Computed values

Task: estimate the transition-state theory on optB88-vdW//r2SCAN+rVV10 (no better than guessing on published processes) result for the initial uptake of HfCl4 after the inhibitor trimethoxy(propyl)silane (100 Pa; a full layer wherever it stays) on adsorbate-free C54-TiSi2(001) with respect to amorphous SiO2 with 4.1 surface OH groups/nm² (precursor gas at 10 Pa) (remark: r2SCAN+rVV10 missed its lab check on sticking probabilities; first steps on ideal surfaces, not a film's selectivity; one patch of a glass that a learned potential made; the slab has a lower form; this approach missed its lab check on selectivity; uptake on TiSi2(001) is rough).
Answer: log10 of the uptake rate on TiSi2(001) over that on SiO2 (150 °C) 0.0, log10 of the uptake rate on TiSi2(001) over that on SiO2 (250 °C) 7.7 and log10 of the uptake rate on TiSi2(001) over that on SiO2 (350 °C) 7.3